ScTi3Ni12 (space group Im-3m) by DFT (r2SCAN) -> shear modulus G 99 GPa, E 255 GPa